DFT results

Within DFT-r2SCAN, BaCuGe2 (R-3m) is found to have a permittivity at 633 nm (ε1) of 2.1 and a permittivity at 633 nm (ε2) of 17. AuSi (C2/m) was studied in DFT-r2SCAN, where its permittivity at 633 nm (ε1) equals 17 and its permittivity at 633 nm (ε2) equals 27. MgZnAl2 (I4/mmm) was studied in DFT-r2SCAN, where its permittivity at 633 nm (ε1) equals -39 and its permittivity at 633 nm (ε2) equals 44. Pt2Al (Pnma) was studied in DFT-r2SCAN, where its permittivity at 633 nm (ε1) equals -4.0 and its permittivity at 633 nm (ε2) equals 23.